When Co at an interstitial site (Coᵢ) in AlSb is calculated with r2SCAN+rVV10 (remark: this charge state isn't settled), the nearest-neighbour Co–Al distance, charge state 0 is 2.59 angstrom and the nearest-neighbour Co–Al distance, charge state -2 is 2.31 angstrom.